DFT results

compound & symmetry & system & method & density of states within about 0.4 eV of the Fermi energy [states/eV per atom] \\
\hline
TaW3Se8 & Imm2 & neutral Ta-on-W antisite (site 2 of 2), 24-atom cell & r²SCAN+SOC & 0.292 \\